When MoO2Cl2 adsorbed on a full inhibitor layer of 3-hexyne (bound by hexyne + H* → C6H11*; 2.5 per nm²), less one molecule per cell, on a-HfO<sub>2</sub> slab with 6.7 surface OH per nm² (A = 1.19 nm² per cell) is calculated with optB88-vdW//r2SCAN+rVV10 (remark: not checked against measurements; includes a rearrangement of the surface; one patch of a glass that a learned potential made), the molecular ΔE<sub>ads</sub> (negative for binding) is -1.05 eV. When MoCl5 adsorbed on a full inhibitor layer of 2,2,6,6-tetramethyl-3,5-heptanedione (enol) (bound by Hthd → C11H19O2* + ½ H2; 1.7 per nm²), less one molecule per cell, on clean (100) surface of TiN (A = 1.78 nm² per cell) is calculated with rev-vdW-DF2//r2SCAN+rVV10 (remark: not checked against measurements; its electronic state is in doubt), the molecular ΔE<sub>ads</sub> (negative for binding) is -5.81 eV. When MoCl5 adsorbed on a full inhibitor layer of CF3C2H4SH (bound by CF3C2H4SH → C3H4SF3* + ½ H2; 6.1 per nm²) on clean W(110) (A = 1.48 nm² per cell) is calculated with optB88-vdW//r2SCAN+rVV10 (remark: not checked against measurements), the molecular ΔE<sub>ads</sub> (negative for binding) is -0.46 eV. When bis(N,N'-diisopropylacetamidinato)manganese adsorbed on a full inhibitor layer of (dimethylamino)trimethylsilane (bound by SiMe3(NMe2) + H* → SiC3H9* + C2H7N; 2.8 per nm²) on a-SiO<sub>2</sub> slab with 4.1 surface OH per nm² (A = 1.45 nm² per cell) is calculated with HSE06-D3(BJ)//r2SCAN+rVV10 (remark: not checked against measurements; one patch of a glass that a learned potential made; the slab has a lower form), the molecular ΔE<sub>ads</sub> (negative for binding) is -0.93 eV.